Calculated properties

O-site F dopant in amorphous InGaZnO (In/Ga/Zn = 1/4/1), at an O site originally bonded to Ga at 1.82 Å, Ga at 2.03 Å, Ga at 2.18 Å, In at 2.34 Å; DD-PBE0 (remark: a learned potential made the glass; not checked against measurements; one site in one model); transition level below conduction band (+1/-1) 0.23 eV